Computed values

PET-MAD-S 1.6 (machine-learned potential) run on Ca2PCl (#156) (remark: without LO-TO splitting) finished: highest phonon wavenumber at q = 0 (without LO–TO splitting) = 273 cm-1
DFT (PBEsol) run on NbTl3S2Se2 (#42), -2.4% biaxial strain in the (001) plane finished: cell volume per atom = 27.4 Å3/atom
SevenNet-l3i5 (machine-learned potential) run on HfSi2O6 (#5) finished: cell volume per atom = 16.2 Å3/atom
rev-vdW-DF2 run on InBN2 (#187) finished: crystal density = 3.781 g/cc, mean nearest-neighbour (NN) spacing = 1.870 Å, length of lattice vector a = 3.239 Å, average In-site bond length (3 nearest neighbors) = 1.870 Å
DFT (PBE) run on NiZrSi4 (#166) (remark: doubtful: it includes the strain energy of another functional's geometry) finished: E_form = -0.38 eV/atom
PBE+U run on Cr2HfO5 (C2/c) finished: net magnetization = 0.75 μ_B/atom
DFT-LDA run on Ge2Si (#31), -1.5% uniaxial strain along [001] finished: cell volume per atom = 21.1 Å3/atom
SevenNet-l3i5 (machine-learned potential) run on Cu4CoNiSn2 (Amm2), -1.2% uniaxial strain along [001] finished: strain energy per atom = 0.631 meV atom⁻¹, σ (uniaxial, tension positive) = -1.245 GPa
PBE+U run on GdAgW2O8 (C2/m) finished: highest spin magnetic moment among all atomic sites = 6.840 μB
DFT (PBE) run on Sb2Se2Te, two-dimensional (2D) nanosheet, +3% biaxial strain in its plane finished: mean nearest-neighbour (NN) spacing = 2.959 Å, height difference Δz between the highest and lowest atoms = 6.786 Å, shortest bond length from Sb to its first coordination sphere = 2.857 Å, longest Sb–X distance (X = first-shell neighbor) = 3.064 Å
SCAN run on ZrHfMg2O6 (#225) finished: calculated band gap = 1.37 eV
LAK run on CrMo3N4 (#10), +3% biaxial strain in the (001) plane, other dimensions held (remark: doubtful) finished: mean density of states in a window of roughly ±0.2 eV centred on EF = 0.531 states/eV per atom
DFT (PBEsol) run on GaInPSb (#156) finished: wavenumber of the lowest-lying optical phonon at the Brillouin zone centre (negative if imaginary) = 35.19 cm-1
GFN1-xTB (tight binding) run on Si2CGe (#115), +1% uniaxial strain along [110] finished: cell volume per atom = 16.3 Å3/atom
DFT-LDA run on Co2RuSi6 (#164), +1% biaxial strain in the (11-20) plane finished: cell volume per atom = 13.1 Å3/atom
rev-vdW-DF2 run on FeRuBi2O6 (#25) (remark: doubtful) finished: E_form = -1.15 eV/atom
DFT (PBEsol) run on CaZnO2 (P3m1), -2% biaxial strain in the (0001) plane finished: strain along the (0001) plane normal = 1.509 %
DFT-LDA run on RbBr (#221), +1% biaxial strain in the (001) plane finished: strain energy per atom = 0.955 meV atom⁻¹, avg. in-plane stress (+ = tension) = 0.487 GPa
PET-MAD-S 1.6 (machine-learned potential) run on Hf2GeSiTe2 (P-4m2), +1% biaxial strain in the (001) plane (remark: doubtful: it relaxed to a cell whose proportions differ from the given one's by over 8%) finished: cell volume per atom = 23.2 Å3/atom
MACE-MPA-0 (machine-learned potential) run on InCuAg (#156) finished: E_form = 0.09 eV/atom
r2SCAN meta-GGA run on Ta2O5 (#65), started as P2/m finished: static dielectric constant = 287.5; vs experiment: Ta2O5 (amorphous): static permittivity 25
DFT-LDA run on Al2GaP3 (#156), -2.4% biaxial strain in the (0001) plane finished: static dielectric constant = 10.9
DFT (PBE) run on SnGeSe2, sheet finished: length of lattice vector a = 4.108 Å, unit cell dimension b = 4.429 Å, mean nearest-neighbour (NN) spacing = 2.625 Å, height difference Δz between the highest and lowest atoms = 2.692 Å, shortest bond length from Ge to its first coordination sphere = 2.548 Å, longest Ge–X distance (X = first-shell neighbor) = 2.687 Å
DFT (PBE) run on BaCsSb4 (#6), -1% biaxial strain in the (100) plane finished: length of lattice vector a = 5.530 Å, unit cell dimension b = 4.273 Å, lattice constant c = 10.49 Å, crystal density = 5.157 g/cc, mean nearest-neighbour (NN) spacing = 3.161 Å, shortest bond length from Ba to its first coordination sphere = 3.502 Å
r2SCAN meta-GGA run on Cu5Mo2Ti3 (#156) finished: cell volume per atom = 14.2 Å3/atom
MACE-MPA-0 (machine-learned potential) run on Fe3RhCo2 (Pmma) finished: E_form = -0.04 eV/atom
PBE+D3(BJ) run on GaBNAs (#187) finished: cell volume per atom = 15.9 Å3/atom
r2SCAN meta-GGA run on PdRu3Li3O8 (#166), on the lattice of Li3Fe3PdO8 finished: spin polarisation in the vicinity of the Fermi level = -87.85 %, highest spin magnetic moment among all atomic sites = 0.900 μB
r2SCAN meta-GGA run on HfNbB2 (Pmn21) finished: mean density of states in a window of roughly ±0.2 eV centred on EF = 0.316 states/eV per atom
MACE-MPA-0+D3(BJ) (machine-learned potential) run on Hf2ScNaO6 (#121) finished: E_form = -3.35 eV/atom
DFT (PBEsol) run on body-centered tetragonal Sn (#139), -3.6% uniaxial strain along [100] (remark: doubtful) finished: strain energy per atom = 3.691 meV atom⁻¹
DFT-LDA run on ScB5N6 (#155), at 1.5 GPa finished: CBM effective mass = 0.64 m0